When N at the Σ5 (001) twist grain boundary in fcc Rh (one solute atom per 0.72 nm²) is calculated with r2SCAN meta-GGA (remark: not checked against measurements), the surface segregation energy from an interstitial site in bulk Rh, solute at its most stable site on either fracture surface (negative if bound) is -2.35 eV.